Simulation summary

Q: What does LDA give for Pd$_{3}$PtSiGe$_{3}$ in Imm2, orthorhombic (remark: doubtful: it includes the strain energy of another functional's geometry)?
A: The alloy formation enthalpy from the I4mm parent compounds Pd$_{4}$SiGe$_{3}$ and Pt$_{4}$SiGe$_{3}$ is -3.842 meV/atom.